First-principles data

At the DFT (LDA) level, rhombohedral ScHBrI (space group No. 160) shows an electron band mass of 1.16 m_e.